Calculated properties

| compound | system | theory | remark | only stable charge state within the gap of amorphous InGa3Zn2O8 [e] |
|---|---|---|---|---|
| interstitial H near the a-Al2O3/a-InGa3Zn2O8 interface | depth of 0.6 Å in amorphous InGa3Zn2O8 from interface 1, 1 O neighbor(s) in charge state +1, 1 Zn neighbor(s) in charge state -1 | HISS | one site in one model; shallow levels aren't counted; its depth differs with its charge | 1 |
| an O vacancy near the interface of amorphous HfO2 on amorphous InGa3Zn2O8 | 0.7 Å into the amorphous InGa3Zn2O8 from interface 1 | r2SCAN meta-GGA | one site in one model; shallow levels aren't counted; a nearby site is lower; a lower state of another sort isn't counted; a lower structure may be missing | 2 |